Computed values

the reaction CH2CCH2* + O* → CH2CCH* + OH* on Ru(10-11)
functional: harmonic transition-state theory on rev-vdW-DF2
remark: this method missed its lab check on barriers
base-10 logarithm of the per-site forward rate constant in s⁻¹ at 200 °C and unit coverages: 1.1
base-10 logarithm of the per-site forward rate constant in s⁻¹ at 300 °C and unit coverages: 3.2
base-10 logarithm of the per-site forward rate constant in s⁻¹ at 400 °C and unit coverages: 4.7
log10 of the backward rate constant in site⁻¹ s⁻¹ at 300 °C and unit coverages: 3.8

the reaction CH3NH2* → CH3* + NH2* on Mo(111)
functional: harmonic transition-state theory on optB88-vdW//rev-vdW-DF2
remark: the same calculation in rev-vdW-DF2 missed its lab check on barriers
log10 of the forward rate coefficient in s⁻¹ at 200 °C: -2.4
log10 of the forward rate coefficient in s⁻¹ at 300 °C: 0.3
log10 of the forward rate coefficient in s⁻¹ at 400 °C: 2.2
log10 of the backward rate constant in site⁻¹ s⁻¹ at 300 °C and unit coverages: -9.0
log10 of the reaction probability per gas-surface collision at 300 °C: -5.1

Si2H6* → SiH3SiH2* + H* on Rh(111) already carrying 9.9 × 10¹⁴ Si adatoms/cm², simulation cell of 1.01 nm² in the surface plane
functional: harmonic transition-state theory on rev-vdW-DF2
remark: this method missed its lab check on clean surfaces' barriers
log10 of the forward rate coefficient in s⁻¹ at 200 °C: 9.8
log10 of the forward rate coefficient in s⁻¹ at 300 °C: 10.1
log10 of the forward rate coefficient in s⁻¹ at 400 °C: 10.4
log10 of the backward rate constant in site⁻¹ s⁻¹ at 300 °C and unit coverages: 1.6
log10 of the reaction probability per gas-surface collision at 300 °C: -1.8